silanol-terminated alpha-cristobalite SiO2 (101) surface, 4.9 OH nm⁻², all single silanols, etch step (*O)3SiF + HF(g) + H2O(g) → (*O)2SiF2 + *OH + H2O(g) (HF breaking the Si-O back bond, with H2O as the proton's relay), 1.63 nm² slab cell; ωB97M-V//r²SCAN+rVV10 (remark: not checked against measurements); total adsorption energy of both molecules before reaction, negative if bound: -1.19 eV; ΔE (separated reactants → separated products): 0.15 eV; ΔE (separated reactants → separated products, best site): -0.42 eV; ΔE from separated reactants to adsorbed products, prior to desorption: -0.37 eV